First-principles data

Bi₃Hf₄Ni₄Sb (Fmm2, No. 42) by HSE06+D3(BJ) (remark: doubtful: it includes the strain energy of another functional's geometry) → mixing enthalpy with respect to Pmma HfNiBi and Pmma HfNiSb -0.952 meV atom⁻¹